Computed values

With DFT-PBEsol, we obtain for tetragonal CoBe3O in P-4m2, No. 115 a volume of 7.8 Å³ per atom.

Calculations on orthorhombic Ta3BC2 in Pmmn, No. 59 with DFT (r2SCAN) yield a shear modulus of 199.4 GPa and a Young's modulus of 494 GPa.

Calculations on cubic Ti4Fe3CoSb4 in P-43m, No. 215 with DFT (r2SCAN) yield a density of 7.12 g/cm³, an energy above competing phases of 31 meV/atom, a cohesive energy of 4.39 eV/atom and a states at Fermi level of 0.52 per eV per atom.

Calculations on tetragonal Mn3Ni24Ge5 in P4/mmm, No. 123 with DFT (r2SCAN) yield a volume of 11.1 Å³ per atom.